monoclinic NiCoRu2Si8 (Cm, no. 8) by r2SCAN → density of states within about 0.4 eV of the Fermi energy 0.262 states/eV per atom